a-InGaZnO4 at a low density of 5.53 g/cm³, O atom (bonded to 1 In, 1 Ga and 1 Zn at 1.85 to 2.06 Å), quenched, defect-free, sample ID 8; HSE06 on r2SCAN geometries (remark: such values missed their lab check; a learned potential made the glass); ¹⁷O quadrupolar coupling constant C_Q 5.26 MHz